Computed values

Task: estimate the r²SCAN result for Si3Ge (P-4m2) with V on 2.08% of the Si sites (7.5×10²⁰ cm⁻³) (ordered alloy, periodic array of neutral dopants, site beside 2 Si and 2 Ge, at the undoped r2SCAN lattice, site symmetry mm2, no spin-orbit coupling) (remark: not checked against measurements; another form is close in energy, and other methods may prefer it).
Answer: theoretical mean energy of the majority-spin V d level in the gap (above the valence band edge) 0.28 eV, theoretical bottom of the majority-spin V d level in the gap (above the valence band edge) 0.17 eV, theoretical top of the majority-spin V d level in the gap (above the valence band edge) 0.36 eV, filling of the majority-spin V d level in the gap 1.0 % and share on V of the majority-spin V d level in the gap 84 %